Calculated properties

With DFT (PBEsol), we obtain for Ba1 O4 Sn2 Sr1 in P21 a mean distance from Ba to its 6 nearest neighbours of 2.747 Å and a mean distance from Sr to its 6 nearest neighbours of 2.731 Å.